Computed values

At the v2-sregTM level, Sr2PbSb2 (No. 36) shows a hole conductivity effective mass (directional harmonic mean) of 0.317 mₑ.

At the r2SCAN+D3(BJ) level, Ga2BPAs2 (Imm2) (+3% biaxial strain in the (001) plane) shows a hole conductivity effective mass (directional harmonic mean) of 0.183 mₑ, a strain energy of 16.94 meV/atom and a mean in-plane stress (negative in compression) of 4.713 GPa.

At the r2SCAN+D3(BJ) level, C2H9N4O4P (No. 9) (remark: doubtful: the cell isn't fully relaxed) shows a hole conductivity effective mass (directional harmonic mean) of 5.212 mₑ.

According to DFT-r2SCAN, Sn2HfO4 (P42/mbc) has a hole conductivity effective mass (directional harmonic mean) of 1.561 mₑ, an arithmetic mean of the Voigt and Reuss shear moduli of 20.50 GPa, a VRH Young's modulus of 55.60 GPa, a stiffness matrix element C11 of 71.73 GPa and a stiffness matrix element C12 of 67.77 GPa.

According to DFT-PBEsol, SrPbH2O2ClBr (P3m1) (+1.6% uniaxial strain along [11-20], other dimensions held) has a hole conductivity effective mass (directional harmonic mean) of 1.804 mₑ, a strain energy of 0.706 meV/atom and a uniaxial stress (+ tensile, − compressive) of 0.975 GPa.

According to DFT-PBEsol, Li10SiP2Se12 (P42mc) (-1% uniaxial strain along [100]) (remark: doubtful) has a hole conductivity effective mass (directional harmonic mean) of 1.737 mₑ.

According to DFT-PBEsol, ordered Ge0.4Si0.6 (No. 74) (under biaxial strain of +2% in the (010) plane) (remark: doubtful: the gap is so narrow that the bands may be inverted) has a hole conductivity effective mass (directional harmonic mean) of 0.140 mₑ.

According to DFT-PBEsol, Mg2Zn6S5Se3 (P3m1) has a hole conductivity effective mass (directional harmonic mean) of 0.446 mₑ.

At the r2SCAN+D3(BJ) level, C10H8I2N2Pt (No. 15) (pressurized to 6 GPa) shows a hole conductivity effective mass (directional harmonic mean) of 1.855 mₑ.

According to DFT-HSE06, BaSrYVO6 (No. 82) (constrained to the BaSrYTaO6 lattice) (remark: doubtful) has a hole conductivity effective mass (directional harmonic mean) of 1.705 mₑ.

According to DFT-r2SCAN, K3Na2AuO2Te (No. 115) has a hole conductivity effective mass (directional harmonic mean) of 1.551 mₑ.

At the DFT-r2SCAN level, AuGaS2 (No. 122) shows a hole conductivity effective mass (directional harmonic mean) of 0.193 mₑ.

At the optB86b-vdW level, Cu2ZnTiS2Se2 (Fmm2) shows a hole conductivity effective mass (directional harmonic mean) of 0.909 mₑ.

At the rSCAN level, CaZrIrAl (No. 216) shows a hole conductivity effective mass (directional harmonic mean) of 0.725 mₑ.

At the rev-vdW-DF2 level, BiSe2 (No. 12) (biaxially strained by +1.5% in the (001) plane, cell otherwise fixed) shows a hole conductivity effective mass (directional harmonic mean) of 0.221 mₑ, a strain energy of 3.944 meV/atom and a mean in-plane stress (negative in compression) of 1.512 GPa.

At the DFT-r2SCAN level, SrGeBr6 (No. 166) (remark: doubtful) shows a hole conductivity effective mass (directional harmonic mean) of 2.335 mₑ.

At the optB88-vdW level, HgCN2 (P21/c) (at 4 GPa) shows a hole conductivity effective mass (directional harmonic mean) of 1.449 mₑ.

According to DFT (LDA), In4SnS4 (No. 205) (constrained to the In4SnSe4 lattice) has a hole conductivity effective mass (directional harmonic mean) of 0.416 mₑ.

At the HSE06+D3 level, TeAsBr (No. 12) (constrained to the TeAsI lattice) (remark: doubtful) shows a hole conductivity effective mass (directional harmonic mean) of 0.885 mₑ.

At the vdW-DF3-opt1 level, C7H11NO4 (P21) (at 1 GPa) shows a hole conductivity effective mass (directional harmonic mean) of 3.268 mₑ.

According to DFT-PBEsol, NaBaCdBi (F-43m) (remark: doubtful) has a hole conductivity effective mass (directional harmonic mean) of 0.126 mₑ.

According to DFT-PBEsol, Mg2ZrTiNi4Bi4 (No. 82) (remark: doubtful: the gap is so narrow that the bands may be inverted) has a hole conductivity effective mass (directional harmonic mean) of 0.407 mₑ.

At the DFT-r2SCAN level, Mg2YSbO6 (No. 146) (remark: doubtful) shows a hole conductivity effective mass (directional harmonic mean) of 3.749 mₑ.

At the r2SCAN+D3(BJ) level, C20H12F2N4O4 (C2/c) (+1% biaxial strain in the (100) plane) (remark: doubtful) shows a hole conductivity effective mass (directional harmonic mean) of 9.211 mₑ.

At the rev-vdW-DF2 level, HfSSe (P63mc) shows a hole conductivity effective mass (directional harmonic mean) of 0.303 mₑ, an arithmetic mean of the Voigt and Reuss shear moduli of 22.22 GPa, a VRH Young's modulus of 55.23 GPa, a stiffness matrix element C11 of 128.9 GPa and a stiffness matrix element C12 of 26.35 GPa.

According to DFT (LDA), Ta2O5 (No. 2) (remark: doubtful) has a hole conductivity effective mass (directional harmonic mean) of 3.235 mₑ.

According to DFT-r2SCAN, CsSn2Br5 (No. 140) has a hole conductivity effective mass (directional harmonic mean) of 1.835 mₑ.

At the GLLB-SC level, scheelite-type SrMoO4 (No. 88) (pressurized to 16 GPa) (remark: doubtful) shows a hole conductivity effective mass (directional harmonic mean) of 3.306 mₑ.

According to DFT (LDA), BI3 (P63/m) (at 6 GPa) has a hole conductivity effective mass (directional harmonic mean) of 0.503 mₑ.

According to r2SCAN+D3(BJ), CsGeO6Cl (No. 149) (uniaxial strain ∥ [11-20]: +1.6%, transverse dimensions constant) (remark: doubtful) has a hole conductivity effective mass (directional harmonic mean) of 6.072 mₑ.

At the DFT-HSE06 level, CsBrF6 (R-3m) (+3% uniaxial strain along [0001], other dimensions held) (remark: doubtful) shows a hole conductivity effective mass (directional harmonic mean) of 6.625 mₑ.

In experiments on unstrained CdSe (P63mc), the hole mass is 0.6 m_e. According to DFT-PBEsol, zinc-blende CdSe (under biaxial strain of +1.6% in the (110) plane) has a hole conductivity effective mass (directional harmonic mean) of 0.122 mₑ, a strain energy of 3.300 meV/atom and a mean in-plane stress (negative in compression) of 1.261 GPa.